Computed values

Formula  Symmetry  Case  Theory  Result
La8As3Se5  R-3m  Te replacing Se (site 1 of 3), on 1 of 10 sublattice sites  r2SCAN meta-GGA  near-Fermi-level density of states (DOS, window half-width ≈ 0.4 eV) 0.475 states/eV per atom
Ba2Sr2Cu  P4/mmm  neutral Cu interstitial, 30-atom simulation cell  DFT (PBEsol)  near-Fermi-level density of states (DOS, window half-width ≈ 0.4 eV) 1.061 states/eV per atom
Ba2Pd4ZnAs3  P-4m2  neutral antisite As on the Pd sublattice (site 1 of 3), 30-atom simulation cell  OFR2  near-Fermi-level density of states (DOS, window half-width ≈ 0.4 eV) 0.461 states/eV per atom
FeCoPd4Ni5  Cm  -  DFT (PBEsol)  near-Fermi-level density of states (DOS, window half-width ≈ 0.4 eV) 1.132 states/eV per atom; DOS spin polarization near E_F -56.70 %; largest local magnetic moment (spin contribution) 2.922 Bohr magnetons; energy relative to the composition-weighted average of Co2Pd4Ni5 and Fe2Pd4Ni5 in their C2/m forms -2.603 meV per atom